Compound  Space group  System  Method  Result
InPd₂Zr  -  (110) film, roughly 9 angstroms thick  HSE06  workfunction 3.88 eV
Ni7Si  Fm-3m  neutral Si vacancy, 32-atom cell  r2SCAN  DOS within ~0.4 eV of EF 0.990 states/eV per atom; DOS spin polarization near EF -61.50 %; largest atomic spin magnetic moment 0.811 μ_B
Al₆Zn₂Rh  P6̄2m, No. 189  -  MACE-MPA-0 (machine-learned potential)  elastic stiffness c44 27.52 GPa; ν (Hill average) 0.344; speed of sound (longitudinal, polycrystalline) 5.195 km s⁻¹; transverse wave speed cT in a polycrystalline solid 2.530 km s⁻¹; elastic Debye temperature θD 339.2 K
ordered Cd₀.₆Zn₀.₄Se₀.₄Te₀.₆  Imm2, No. 44  -  PBEsol  directionally averaged hole effective mass (harmonic mean) 0.150 m0; G_Hill 17.45 GPa; polycrystalline Young's modulus (Hill) 46.77 GPa; ν (Hill average) 0.340; speed of sound (longitudinal, polycrystalline) 3.537 km s⁻¹